r2SCAN run on Ag3O2(SeO4) (Cmc21) finished: formation energy = -0.33 eV/atom
HSE06 run on Ba₅Zn₂(BO₃)₄F₂ (C2/c, #15) finished: calculated least direct gap = 5.55 eV, calculated band gap with spin-orbit coupling = 5.49 eV
r2SCAN run on La2Au3In (Fmmm) finished: nearest neighbours (Au–In) = 2.75 Å, nearest neighbours (La–Au) = 3.32 Å
r2SCAN run on BaZn₁₁ (I4₁/amd, #141) finished: interband ε2 (3 eV) = 14, interband ε2 (5 eV) = 3.3